Simulation summary

| crystal | system | method | remark | ground-state C partial charge from intrinsic atomic orbitals [e] |
|---|---|---|---|---|
| SiO2 on the polar faces of 4H-SiC | C atom (bonded to 1 N at 1.62 Å and 4 Si at 1.84 to 1.88 Å; bonded to the added N; 1.7 Å into the 4H-SiC from the interface at the Si face (0001) of 4H-SiC) at a C dangling bond (backed by three Si, a C adatom over a second-layer C) with N in place of the C (charge +2; 0.1 Å into the 4H-SiC from the interface at the Si face (0001) of 4H-SiC) in a stack | HSE06 | one small model of the interface | -0.90 |
| a-Al<sub>2</sub>O<sub>3</sub> on a-In<sub>3</sub>GaZn<sub>2</sub>O<sub>8</sub> | added C atom (bonded to 2 O at 1.25 to 1.30 Å and 1 In at 2.17 Å; 0.4 Å into the amorphous Al2O3 from the interface) at C on O's site with added H (charge +5; 0.7 Å into the amorphous In3GaZn2O8 from the interface) in a stack | HSE06 | one small model of the interface; includes a wider rearrangement of the stack; an unsure alignment; atoms move off their sites | 0.35 |
| SiO<sub>2</sub>/Si(001) | added C atom (bonded to 3 H at 1.09 Å and 1 Si at 1.83 Å; 2.7 Å into the amorphous SiO2 from the interface) at a Si dangling bond (backed by three O) with added CH3 (charge 0; 2.8 Å into the amorphous SiO2 from the interface) in a stack | HSE06 | one small model of the interface | -0.88 |